DFT results

| Compound | Case | Functional | Remark | Bader net atomic charge of the reacting Ta at the saddle point [e] | Bader net atomic charge of the reacting O at the saddle point [e] | Bader net atomic charge of the reacting Hf at the saddle point [e] | Bader net atomic charge of the reacting C at the saddle point [e] |
|---|---|---|---|---|---|---|---|
| amorphous Ta2O5 with 4.7 OH per nm² | reaction HfCp2Me2 → Hf(C5H5)2Me* + Me* (HfCp2Me2 = bis(cyclopentadienyl)dimethylhafnium), 1.27 nm² cell | r2SCAN+rVV10 | one patch of a glass that a learned potential made; the slab has a lower form | 2.99 | -1.23 | 2.18 | -0.43 |